Calculated properties

| Formula | Space group | Functional | Remark | Result |
|---|---|---|---|---|
| tetragonal Hf4Te3Se | I4mm | HSE06+D3(BJ) | doubtful: it relaxed to a cell whose proportions differ from the given one's by over 8% | density of states N(E) averaged over approximately EF ± 0.4 eV 0.267 states/eV per atom; alloy formation enthalpy from the P4/nmm parent compounds HfTe and HfSe 11.26 meV atom⁻¹ |
| B2 ScRu | Pm-3m | PBEsol+SOC | - | density of states N(E) averaged over approximately EF ± 0.4 eV 0.918 states/eV per atom |
| tetragonal Ca5Ag | P4/mmm | r²SCAN | - | density of states N(E) averaged over approximately EF ± 0.4 eV 0.960 states/eV per atom |
| Al | R-3m | HSE06 | - | density of states N(E) averaged over approximately EF ± 0.4 eV 0.178 states/eV per atom |